Computed values

MnRh (Pm-3m) was studied in r2SCAN meta-GGA, where its energy gain of noncollinear order over the lowest collinear state equals 0.0 meV per magnetic atom, its noncollinear stabilization energy with the crystal structure held fixed equals 0.0 meV per magnetic atom, its noncoplanar stabilization energy relative to the most stable coplanar or collinear spin configuration equals 0.0 meV per magnetic atom, its energy gain of the lowest magnetic state found (collinear or noncollinear) over the trial's own order equals 0.0 meV per magnetic atom, its net magnetization per magnetic atom after relaxation of the spin directions equals 0.00 μ_B and its magnetization allowing for noncollinear spins equals 0.00 T.